Simulation summary

* NaCl-type NaI, (110) surface, slab thickness = 11.3 Å: PBE specific surface energy 0.2 J/m^2
* 1T-TiSe2, nanosheet, 2-layer stack: LDA (remark: doubtful) work function Φ 5.6 eV
* theta-Al2O3 (C2/m, monoclinic), (100) surface, slab thickness = 11.5 Å: PBE+D3 E_vac − E_VBM 7.0 eV
* Ge7C (Cm), (010) surface, 9.5 Å film: PBE+D3 work function Φ 4.5 eV
* CaN2 (I4/mmm, tetragonal), (100) surface, slab thickness = 3.6 Å: PBE specific surface energy 0.5 J/m^2
* AlGa2PAs2 (Imm2, orthorhombic): PET-MAD-S 1.6 (machine-learned potential) heat of formation -0.5 eV per atom
* ordered ZnS0.5Se0.5 (P3m1, trigonal): HSE06 computed band-gap energy 2.5 eV
* Li (Im-3m), (110) surface, 7.3 Å film: PBEsol work function Φ 3.3 eV; vs experimental value: Li (bcc, Im-3m): work function = 2.93 eV (298 K)
* Ti2LaKO6 (Amm2, orthorhombic), neutral point defect Vac_O (site 2 of 3), 40-atom simulation cell, with respect to the elemental phases: MACE-MPA-0+D3(BJ) (machine-learned potential) formation energy E_f 4.3 eV
* FeB, (010) thin film, thickness ≈ 7 Å: PBE DOS near EF (about ±0.2 eV) 0.917 states/eV per atom, max. atomic spin moment ms 1.598 μ_B
* PtS2, nanosheet: PBE E_vac − E_VBM 6.3 eV
* MoW6 (C2/m, monoclinic), (110) surface, slab thickness = 13.0 Å: revPBE (remark: doubtful: it includes the strain energy of another functional's geometry) specific surface energy 3.5 J/m^2